According to DFT-r2SCAN, ordered Cd$_{0.6}$Zn$_{0.4}$Te (Cm, #8) (under biaxial strain of -1.6% in the (100) plane) has a longest distance from Zn to its first shell of neighbours of 2.665 Å and a strain normal to the (100) plane of 1.477 %.
At the DFT-r2SCAN level, ordered Mg$_{0.2}$Zn$_{0.8}$Se$_{0.8}$Te$_{0.2}$ (Imm2, #44) (under biaxial strain of -3.6% in the (001) plane) shows a longest distance from Zn to its first shell of neighbours of 2.585 Å and a strain normal to the (001) plane of 4.121 %.
According to DFT-r2SCAN, Sr$_{3}$Zn$_{2}$Sn$_{2}$ (Immm, #71) (under biaxial strain of -1.5% in the (001) plane) has a longest distance from Zn to its first shell of neighbours of 2.674 Å and a strain normal to the (001) plane of 1.013 %.
According to DFT-PBEsol, ZnV$_{2}$O$_{6}$ (C2, #5) (-3% [100] uniaxial strain, lateral dimensions fixed) (remark: doubtful) has a longest distance from Zn to its first shell of neighbours of 1.962 Å.
According to DFT-r2SCAN, Sc3Zn4Si4 (Immm) (-2.4% uniaxial strain along [010]) has a longest distance from Zn to its first shell of neighbours of 2.861 Å and a mean transverse strain of 0.698 %.
According to DFT-r2SCAN, Ag$_{2}$Zn$_{5}$Al (Pbam, #55) (under biaxial strain of +3% in the (010) plane) has a longest distance from Zn to its first shell of neighbours of 2.926 Å and a strain normal to the (010) plane of -2.256 %.
According to DFT-r2SCAN, LaYAg$_{3}$Zn (Cm, #8) (under biaxial strain of +1% in the (100) plane) has a longest distance from Zn to its first shell of neighbours of 2.848 Å and a strain normal to the (100) plane of -1.174 %.
At the r2SCAN+rVV10 level, C$_{4}$H$_{10}$Cl$_{2}$N$_{10}$Zn (C2/c, #15) (at p = 12 GPa) shows a longest distance from Zn to its first shell of neighbours of 1.942 Å and a change in volume of -24.22 %.
According to DFT-HSE06, sanmartinite (ZnWO$_{4}$) (at p = 5 GPa) has a longest distance from Zn to its first shell of neighbours of 2.187 Å and a change in volume of -2.932 %.
According to DFT-HSE06, ZnSb$_{2}$O$_{6}$ (C2/m, #12) (at p = 20 GPa) has a longest distance from Zn to its first shell of neighbours of 1.874 Å and a change in volume of -12.73 %.
According to DFT-PBEsol, LaZn2 (Imma) has a longest distance from Zn to its first shell of neighbours of 2.753 Å.
According to DFT-HSE06, Mg$_{2}$SnZnO$_{4}$ (P2/m, #10) (at p = 8 GPa) has a longest distance from Zn to its first shell of neighbours of 2.134 Å and a change in volume of -5.575 %.